compound, space group, case, functional, mean surface energy γ [J/m2], azimuthally averaged mean surface stress (tensile > 0) [N/m]
TiSn₄O₁₀ (titanium tin oxide), P1̄, "(012)-oriented surface, terminated by 5 O over Ti₂Sn₃ and, on the other side, terminated by 5 O over 5 Sn", r²SCAN, 1.34, 1.5
U₄Al₇Si₅ (uranium aluminum silicide), I4/mmm, "(101)-oriented surface, terminated by Al₂Si₂ over 2 Al and, on the other side, terminated by 2 Al over 2 U", r²SCAN, 1.56, 0.8
Mg₄IrPdSi₂ (magnesium iridium palladium silicide), P6̄m2, "(101̄1)-oriented surface, terminated by half a layer of Mg over MgSi and Pd and, on the other side, terminated by half a layer of Mg over Mg, MgSi and Ir", r²SCAN, 1.26, 1.3
ReBe2, P63/mmc, "(10-10) surface, ending in 2 Be over 2 Be and Re2Be and, on the other side, ending in 2 Be over Re2Be", r²SCAN, 3.17, 2.6
Sr-Y-Pd-In compound SrYPd₄In₂, P6̄m2, "(101̄1)-oriented surface, terminated by Pd over Pd and, on the other side, terminated by In over Pd", r²SCAN, 1.13, 0.7
(110) L12 TaCo₃ surface, -, "terminated by 2 Co over TaCo and, on the other side, terminated by TaCo over 2 Co", r²SCAN, 2.89, 1.3
Ca-Pt-Ga-Sn compound Ca₂Pt₂Ga₃Sn, Cm, "(001)-oriented surface, terminated by Ga over Pt and, on the other side, terminated by Sn over CaPt", r²SCAN, 1.03, 0.7
(101̄1) MAX-phase Cr₂GaN surface, -, "terminated by Cr over N and, on the other side, terminated by Ga over Cr and N", r²SCAN, 1.55, 1.3
Ho2CdGe2, P4/mbm, "(110) surface, ending in Ho over 2 Cd and, on the other side, ending in Ge over Ho2Ge2", r²SCAN, 1.27, 1.5
Zr3O, P6322, "(11-21) surface, ending in half a plane of O over 3 Zr", r²SCAN, 1.77, 1.9
Sc5Ga3, P63/mcm, "(0001) surface, ending in Sc3Ga3 over 2 Sc and, on the other side, ending in 2 Sc over Sc3Ga3", r²SCAN, 1.32, -0.1
Ti₂AlC (titanium aluminum carbide), R3m, "(0001)-oriented surface, terminated by Ti over C and, on the other side, terminated by Al over Ti", r²SCAN, 2.06, 2.0
(101̄0) WC-type niobium nitride surface, -, "terminated by Nb over N and, on the other side, terminated by N over Nb", r²SCAN, 2.88, 5.8
Mn2FeGe3, Cmmm, "(110) surface, ending in MnGe over Ge and, on the other side, ending in Ge over MnFe", r²SCAN, 1.32, 0.1
Ca-Ir-In-Sn compound Ca₃IrIn₃Sn₂, P6̄2m, "(112̄0)-oriented surface, terminated by 2 In over IrSn₂ and, on the other side, terminated by In over 2 Ca", r²SCAN, 0.75, 0.5
Sc-Ag-Al compound Sc₄AgAl₃, Pmmm, "(001)-oriented surface, terminated by ScAl over ScAl and ScAl and, on the other side, terminated by ScAg over ScAl", r²SCAN, 1.21, 1.3